Computed values

[optB88-vdW on rev-vdW-DF2 geometries] bare SnO2(110) in the rutile structure, ordered monolayer of the carboxylic acid C5H10O2 (R-COOH → RCOO* + H*, R = butyl, H* on a surface anion) (remark: not checked against measurements; sensitive to the slab's thickness; a small difference, which magnifies errors): reaction energy per additional molecule as coverage goes from 2.33 to 3.11 nm⁻² (negative if favourable) = -2.3 eV